Simulation summary

FeIr3 [I4/mmm, tetragonal]
functional: r²SCAN
density: 18.52 g/cm³
energy above competing phases: 312 meV/atom
cohesive energy: 6.31 eV/atom
states at Fermi level: 1.05 per eV per atom
expt.: FeIr3 (chengdeite, Pm-3m): density = 19.3 g/cm³ (X-ray density)

SmBi3O6 [Pa-3, cubic]
functional: r²SCAN
density: 8.26 g/cm³
energy above competing phases: 59 meV/atom